{"compound": "monoclinic hafnium dioxide", "space_group": "P21/c", "system": "Pd-for-Hf substitution, total magnetic moment 1 μB for q = -1 and 0 μB for q = -2, metastable configuration at q = -2", "method": "HISS", "remark": "a lower electronic state was found; this method missed its lab check", "transition level above valence band (-1/-2) [eV]": 3.81, "transition level below conduction band (-1/-2) [eV]": 2.76}
{"compound": "diamond cubic Si", "space_group": "Fd-3m", "system": "Sn on Si's site next to a vacancy of Si, in its lowest form at each charge", "method": "DD-r2SCAN", "remark": "the spin is unsure", "transition level above valence band (0/-1) [eV]": 0.69, "pressure coefficient of the transition level's height above the valence band (0/-1) [meV/GPa]": -4, "pressure coefficient of the transition level's depth below the conduction band (0/-1) [meV/GPa]": -13}
{"compound": "wurtzite GaN", "space_group": "P63mc", "system": "Ca on Ga's site, in its lowest form at each charge", "method": "HSE06", "remark": "not checked against measurements", "transition level above valence band (+1/0) [eV]": 0.05, "pressure coefficient of the transition level's height above the valence band (+1/0) [meV/GPa]": -6, "pressure coefficient of the transition level's depth below the conduction band (+1/0) [meV/GPa]": 44}
{"compound": "cubic yttrium(III) oxide", "space_group": "Ia-3", "system": "Na-for-Y substitution, at the 8a Wyckoff position with 6 O nearest neighbours, average distance 2.28 Å", "method": "HSE06", "remark": "the host's gap may be too narrow", "transition level above valence band (+2/+1) [eV]": 0.65, "transition level below conduction band (+2/+1) [eV]": 5.00, "transition level above valence band (-1/-2) [eV]": 1.12, "transition level below conduction band (-1/-2) [eV]": 4.54}
{"compound": "cubic zinc telluride", "system": "interstitial Mo", "method": "HSE06", "remark": "a lower state may be missing; spin-orbit coupling matters here, and is left out; less sure for a partly filled d or f shell; this method missed its lab check", "transition level above valence band (+2/+1) [eV]": 0.75, "transition level below conduction band (+2/+1) [eV]": 1.58, "transition level above valence band (+1/0) [eV]": 1.39, "transition level below conduction band (+1/0) [eV]": 0.93}
{"compound": "Fe substitution at W paired with a neighbouring H adatom, free-standing 2D 2H-WS2", "method": "r2SCAN+rVV10", "remark": "such values missed their lab check", "transition level above valence band (-1/-2) [eV]": 2.64, "transition level below conduction band (-1/-2) [eV]": -0.66, "transition level relative to the vacuum level (-1/-2) [eV]": -3.32}
{"compound": "rhombohedral germanium(II) telluride", "system": "interstitial Ti", "method": "r2SCAN+rVV10 with HSE06 band edges", "remark": "a lower state may be missing; spin-orbit coupling matters here, and is left out; less sure for a partly filled d or f shell; this method missed its lab check", "transition level above valence band (+2/+1) [eV]": 0.47, "transition level below conduction band (+2/+1) [eV]": 0.25}
{"compound": "zincblende indium monophosphide", "space_group": "F-43m", "system": "Ba-for-In substitution", "method": "r2SCAN+rVV10 with HSE06 band edges", "remark": "not converged with the cell's size; this method missed its lab check", "transition level above valence band (+1/0) [eV]": 0.45, "transition level below conduction band (+1/0) [eV]": 0.97}
{"compound": "ferroelectric lithium metatantalate", "system": "interstitial Zn", "method": "DD-RSH-CAM", "remark": "a lower state may be missing; the guest may have taken a host atom's site; this method missed its lab check", "transition level above valence band (+2/+1) [eV]": 5.92, "transition level below conduction band (+2/+1) [eV]": 0.70}
{"compound": "diamond-cubic germanium", "system": "interstitial Zn, ground-state structure at each charge state q", "method": "HSE06", "transition level above valence band (+2/+1) [eV]": 0.05, "pressure coefficient of the transition level's height above the valence band (+2/+1) [meV/GPa]": 5, "pressure coefficient of the transition level's depth below the conduction band (+2/+1) [meV/GPa]": 46}
{"compound": "1T-HfS2", "space_group": "P-3m1", "system": "interstitial F", "method": "DD-RSH-CAM", "remark": "a lower state may be missing; this method missed its lab check", "transition level above valence band (+1/-1) [eV]": 0.76, "transition level below conduction band (+1/-1) [eV]": 1.28}
{"compound": "corundum (aluminium oxide)", "system": "Sb-for-Al substitution, net spin moment: 1 μB for charge +1, 0 μB for charge 0", "method": "DD-r2SCAN", "remark": "one charge is never the lowest (negative U)", "transition level above valence band (+1/0) [eV]": 5.26, "transition level below conduction band (+1/0) [eV]": 4.89}